Simulation summary

At the revTPSS level, Cd4Se2STe (Pm) shows an energy of mixing from Cd4Se3Te and Cd4S3Te in the Pm structure of 4.509 meV/atom.